DFT results

At the scalar-relativistic ωB97M-V level, a single gas-phase pair of neutral C and Rh atoms (energies in the center-of-mass system, collision at zero impact parameter, lowest state found) (remark: not checked against measurements) shows a closest-approach distance at 1 eV of 1.223 Å, a closest-approach distance at 3 eV of 1.188 Å, a closest-approach distance at 10 eV of 1.103 Å, a closest-approach distance at 30 eV of 0.973 Å, a closest-approach distance at 100 eV of 0.791 Å and a closest-approach distance at 300 eV of 0.610 Å.
At the optB88-vdW//r2SCAN+rVV10 level, the reaction C4H10N* → C4H8 + NH2* at a full inhibitor layer of butylamine (bound by BuNH2 → C4H10N* + ½ H2; 6.1 per nm²) on W (110), bare (simulation cell cross-section 1.48 nm²) (remark: r2SCAN+rVV10 missed its lab check on layers' densities and losses) shows an activation energy (E_act) of 1.99 eV, a largest barrier from a minimum on the path itself of 1.93 eV, a reaction energy ΔE, products in the adsorbed state of 1.86 eV, an E_rxn, separated final state of 1.90 eV and a product desorption energy of 0.04 eV.
According to ωB97M-V//ωB97X-D3(BJ), the gas-phase ion-pair formation e⁻ + CH2=CMeCOOMe → CH3C(CH2)CO⁺ + OCH3⁻ + e⁻ (parent molecule: methyl methacrylate) (remark: not checked against measurements) has a thermochemical threshold at 0 K of 9.36 eV.
According to HSE06, V_O defect in the interface region of a-ZrO2 on a-Al2O3 (0.6 Å from interface 2 in a-ZrO2, coordinated by 1 Al and 3 Zr) (remark: one site in one model; a nearby site is lower; a lower state of another sort isn't counted; a lower structure may be missing; this method missed its lab check) has a thermodynamic charge-state transition energy (+2/0) measured from the valence band top of amorphous ZrO2 of 3.52 eV, a (+2/0) charge transition level below the CBM of amorphous ZrO2 of 1.54 eV, a thermodynamic charge-state transition energy (+2/0) measured from the valence band top of amorphous Al2O3 of 3.13 eV and a (+2/0) charge transition level below the CBM of amorphous Al2O3 of 2.31 eV.
According to HSE06 on r2SCAN geometries, an O atom (bonded to 3 Ga; 3.51 Å from the defect) at interstitial H (charge +1; as a hydroxyl; nearest metals Zn at 2.3 Å, Ga at 2.5 Å, Zn at 2.6 Å, Ga at 2.7 Å and Zn at 3.4 Å) in amorphous InGaZnO4 (remark: such values missed their lab check; a learned potential made the glass) has a NQCC C_Q for ¹⁷O of 4.14 MHz.
According to ωB97M-V//ωB97X-D3(BJ), gaseous WO2(OH)(OtBu) (name: (tert-butoxo)(hydroxo)dioxotungsten) has an O 2p contribution to the orbital from which the electron is removed in vertical ionisation of 97 % and a r_rms of the orbital vacated on vertical ionisation of 1.7 Å.
At the HSE06 level, Au on Si's site in α-quartz SiO2 [P3221] (charge 0, spin 1/2, about C1 symmetry, nucleus: O with 1 Si at 1.65 Å and 1 Au at 1.89 Å, 3.69 Å from the atom with the most spin) shows a ¹⁷O principal hyperfine coupling constant (smallest in magnitude) of 40.2 MHz, a ¹⁷O HFC principal value Aii (second largest in magnitude) of 44.6 MHz, an oxygen-17 hyperfine interaction tensor eigenvalue farthest from zero of -119 MHz and an A_iso^core(¹⁷O) of 43.5 MHz.
At the HSE06 on r2SCAN geometries level, an H atom (neighbours Zn at 1.71 Å (which has 4 O), Zn at 2.13 Å (4 O); nearest O at 2.48 and 2.51 Å) with the most spin in its sphere at interstitial H (charge 0; as H on metal; nearest metals Zn at 1.7 Å, Zn at 2.1 Å, Zn at 2.5 Å, Zn at 2.8 Å and Zn at 3.1 Å) in amorphous In-Zn oxide (In:Zn = 1:3) (remark: a learned potential made the glass; the structure isn't a minimum in HSE06; this form is never the stable one in HSE06) shows a ¹H a_iso of 920 MHz, a principal value of A(¹H) with the smallest magnitude of 918 MHz, a second-strongest principal hyperfine coupling to the hydrogen-1 nucleus of 920 MHz and a ¹H HFCC (largest-magnitude principal component) of 921 MHz.